Computed values

formula; system; functional; remark; log10(k/s⁻¹) from the adsorbed state at 250 °C
H-terminated Si0.5Ge0.5(100)-(2×1) (one H per dimer atom); reaction SiH4 → SiH3* + H* (opening one of the surface's Si-Ge bonds), 1.22 nm² cell, gas at 10 Pa; transition-state theory on HSE06-D3(BJ)//r2SCAN+rVV10; "r2SCAN+rVV10 missed its lab check on sticking probabilities; one random arrangement of the alloy; with estimated vibrations"; -7.9
non-crystalline Si3N4 with 4.3 surface NH2 and 4.3 surface NH per square nanometer; "reaction N-H* + Ru(tmm)(CO)3 → N-Ru(CO)3(tmm·H)* (Ru(tmm)(CO)3 = tricarbonyl(trimethylenemethane)ruthenium) at a full inhibitor layer of 1,2,4-triazole (bound by triazole + NH2* → C2H2N3* + NH3; 3.4 per nm²), less one molecule per cell,, 1.16 nm² cell, gas at 10 Pa"; transition-state theory on rev-vdW-DF2//r2SCAN+rVV10; "not checked against measurements; its edge-sharing tetrahedra may be unusually reactive; one patch of a glass that a learned potential made; the slab has a lower form; with estimated vibrations"; -4.5
amorphous SiO2 with 4.1 OH/nm²; "reaction [C4H12NSi]* + Ru(acac)2(CO)2 → [C4H12NSi]Ru(acac)2(CO)* + CO (Ru(acac)2(CO)2 = bis(acetylacetonato)dicarbonylruthenium) at a full inhibitor layer of bis(dimethylamino)dimethylsilane (bound by SiMe2(NMe2)2 + H* → SiC4H12N* + C2H7N; 2.1 per nm²), less one molecule per cell,, 1.45 nm² cell, gas at 10 Pa"; transition-state theory on HSE06-D3(BJ)//r2SCAN+rVV10; "not checked against measurements; one patch of a glass that a learned potential made; the reference layer relaxed to a lower form; the slab has a lower form; with estimated vibrations"; -11.7
W (110), bare; "reaction Hf(NMe2)4 → Hf(NMe2)3* + NMe2* (Hf(NMe2)4 = tetrakis(dimethylamido)hafnium) at a full inhibitor layer of pyridine (bound by pyridine → C5H4N* + ½ H2; 4.7 per nm²), less one molecule per cell,, 1.48 nm² cell, gas at 10 Pa"; transition-state theory on rev-vdW-DF2//r2SCAN+rVV10; "not checked against measurements; the inhibitors move aside, over an unknown barrier; with estimated vibrations"; -18.1